a-GaZnO (Ga:Zn = 1:2), O atom (neighbours Zn at 1.95 Å (which has 3 O), Zn at 1.99 Å (4 O), Ga at 2.06 Å (5 O), Zn at 2.11 Å (5 O); 2.63 Å from the defect) at an O vacancy (charge +2; the missing O was bonded to 4 Zn; nearest metals Zn at 2.2 Å, Zn at 2.6 Å, Zn at 2.8 Å, Ga at 3.1 Å and Zn at 3.3 Å), 1 eV broadening, energy scale calibrated to ZnO's measured peak; LAK with a full core hole on r²SCAN geometries (remark: such values missed their lab check; a learned potential made the glass; includes a lasting rearrangement of the glass); onset energy of the oxygen K-edge NEXAFS spectrum at the 0.25 Mb level: 531.87 eV; center of mass of the O K-edge XAS spectrum between 528 and 548 eV: 538.39 eV; E_peak (O K-edge XAS, peak 1 of 3): 534.0 eV; O K-edge NEXAFS peak energy (2nd peak out of 3): 538.5 eV; O K-edge XANES peak position (peak 3 of 3): 544.6 eV
a-InZnO (In:Zn = 2:1), O atom (bonded to 4 In; 3.67 Å from the defect) at interstitial H (charge -1; as a hydroxyl; nearest metals In at 2.4 Å, In at 2.7 Å, In at 2.7 Å, In at 3.3 Å and In at 3.4 Å); DFT (r2SCAN) (remark: such values missed their lab check; a learned potential made the glass; it may ionize in a larger cell; metals trap two of the electrons, and in HSE06 such forms are almost never as stable as charge +1); nuclear quadrupole coupling constant C_Q of ¹⁷O: -1.93 MHz; η (EFG): 0.52
InGaZnO₄ (indium gallium zinc oxide) (No. 10), aluminum–oxygen complex (Al_Ga–Oᵢ), with its cations ordered, net spin 1 μB at charge -1 and 0 μB at charge -2, in a metastable form at charge -2; r²SCAN + one-dimensional multiphonon theory with HSE06 coupling (remark: one charge is never the lowest (negative U); the pair isn't bound at some charges; one vibration describes it poorly; such values missed their lab check badly, and real capture can be far faster); direct multiphonon-emission cross section for conduction-band electron capture at room temperature, q = -1: 2.5e-21 cm²
bare Pd(111) slab, Si atom (bonded to 2 N and 2 C) of intact adsorbed SiMe2(NMe2)2, coverage 0.95 per nm²; RPBE ΔSCF on r²SCAN+rVV10 geometries (remark: not checked against measurements); core-level Si 2p3/2 binding-energy shift (relative to Si bonded to 2 N and 2 C in gaseous SiMe2(NMe2)2, after adding the adsorbate-free surface's work function): 0.66 eV
the reaction Zr(CH3)2* → Zr(CH2)(CH3)* + H* on Al-terminated D023-ZrAl3(110); harmonic transition-state theory on optB88-vdW//rev-vdW-DF2 (remark: the same calculation in rev-vdW-DF2 missed its lab check on barriers; the barrier may be too low, as DFT didn't follow the whole path); decadic logarithm of the forward rate coefficient in s⁻¹ at 200 °C: 4.1; decadic logarithm of the forward rate coefficient in s⁻¹ at 300 °C: 5.6; decadic logarithm of the forward rate coefficient in s⁻¹ at 400 °C: 6.7; log10 kb (s⁻¹ per site, unit coverages) at 300 °C: 6.1
Ir (No. 225), randomly placed Pt atoms on Ir sites, 25.0 per 100 lattice sites; DFT-PBEsol; typical Pt–Pt nearest-neighbor distance: 2.73 Å; typical distance d(Pt–Ir) to the closest Ir atom: 2.71 Å; typical Ir–Ir nearest-neighbor distance: 2.68 Å
P4̅m2 InAlP₂ with S at 1.4×10²¹ cm⁻³ on 6.25% of P sites, ordered alloy, periodic array of neutral dopants, at the undoped r2SCAN lattice, no spin-orbit coupling; HSE06 on r²SCAN geometries (remark: this method missed its lab check; the sampled k-points may miss some valleys); electron conductivity effective mass: 0.423 m_0; plasma energy Ep without background dielectric screening: 2.11 eV
chlorinated monoclinic HfO2(-111), with 9.2 Cl per nm², ligand transfer Cl* + SiI(CH3)3 → I* + SiCl(CH3)3, which hands I to a top Hf atom (originally bonded to 4 O and 3 Cl), 1.31 nm² cell; rev-vdW-DF2//r²SCAN+rVV10 (remark: not checked against measurements; includes the strain of a crowded layer); initial-state adsorption energy E_ads (negative values indicate binding): -0.38 eV